{"compound": "amorphous HfO2 with 6.7×10¹⁴ OH/cm²", "system": "reaction C6H5S* + H2O → PhSH + OH* at a full inhibitor layer of benzenethiol (bound by PhSH + OH* → C6H5S* + H2O; 4.2 per nm²), 1.19 nm² supercell, gas pressure 10 Pa", "method": "transition-state theory on optB88-vdW//r2SCAN+rVV10", "remark": "r2SCAN+rVV10 missed its lab check on layers' densities and losses; a higher saddle may lie on the way; an unconfirmed saddle; one patch of a glass that a learned potential made; the loss may only thin the layer; the top comes before the co-reactant splits; with estimated vibrations", "log₁₀ of the net reaction rate per surface site (s⁻¹) at 150 °C, side reactions ignored": -1.3, "log₁₀ of the net reaction rate per surface site (s⁻¹) at 250 °C, side reactions ignored": -0.4, "log₁₀ of the net reaction rate per surface site (s⁻¹) at 350 °C, side reactions ignored": 0.2, "log₁₀ of the net reaction rate per surface site (s⁻¹) at 450 °C, side reactions ignored": 0.7}
{"compound": "elementary step star-C4(ads) → CCC(ads) + C(ads) on Rh(211)", "system": "star-C4: three bare carbon atoms around a fourth", "method": "harmonic transition-state theory on rev-vdW-DF2", "remark": "this method missed its lab check on barriers", "log10 of the forward rate coefficient in s⁻¹ at 200 °C": 9.2, "log10 of the forward rate coefficient in s⁻¹ at 300 °C": 9.9, "log10 of the forward rate coefficient in s⁻¹ at 400 °C": 10.4, "log10 kb (s⁻¹ per site, unit coverages) at 300 °C": -1.2}
{"compound": "pristine (001) facet of monoclinic-phase WO3", "system": "ordered monolayer of the thiol C8H18S (R-SH → RS* + H*, R = octyl, H* on a surface anion), 3.69 molecules per square nanometre, with 2 in the computational cell", "method": "optB88-vdW on rev-vdW-DF2 geometries", "remark": "this kind of calculation missed its lab check; such changes were mostly too negative; protons moved, so the layer isn't quite the equation's product", "ΔΦ (vacuum level shift, no band bending) [eV]": -1.85}
{"compound": "amorphous Al2O3 slab with a surface OH density of 7.2 nm⁻² after a single ligand exchange between Mo(NMe2)4 and O-H* giving O-Mo(NMe2)3* and Me2NH", "system": "reaction Mo(NMe2)3* + H2 → MoH(NMe2)2* + HNMe2, lateral cell area: 1.11 nm²", "method": "HSE06-D3(BJ)//r2SCAN+rVV10", "remark": "not checked against measurements; one patch of a glass that a learned potential made; the path was followed in a higher electronic state; the precursor's own reaction is doubtful; the slab has a lower form", "energy of desorption of the volatile product [eV]": 1.46}